First-principles data

Compound, Symmetry, Case, Functional, Energy of cleavage [J m⁻²]
ThSe₂Cl₂, C2/m, "2D slab, 2-layer", rVV10, 0.3